PBEsol on HSE06 geometries run on C (Fd-3m), Be on C's site next to a vacancy of C, charge +1, spin 1/2, about Cs symmetry, nucleus: C with 3 C at 1.50 to 1.51 Å, 4.1 Å from the atom with the most spin (remark: may not be the lowest state of this charge) finished: isotropic ¹³C hyperfine coupling constant = 51.1 MHz, b(¹³C) (where A∥ = a + 2b) = 22.1 MHz, net spin within the atom's Voronoi cell = 0.199 electrons
HSE run on 4H-SiC (P63mc), Ir on Si's site, 4H polytype, charge -2, spin 3/2, on the hexagonal site of Si, about C3v symmetry, nucleus: C with 3 Si at 1.82 to 1.83 Å and 1 Ir at 2.08 Å, 2.08 Å from the atom with the most spin finished: isotropic ¹³C hyperfine coupling constant = 3.60 MHz, b(¹³C) (where A∥ = a + 2b) = 2.60 MHz, net spin within the atom's Voronoi cell = 0.148 electrons, PAW-sphere s spin population of the atom = 0.003 electrons, PAW-sphere p spin population of the atom = 0.044 electrons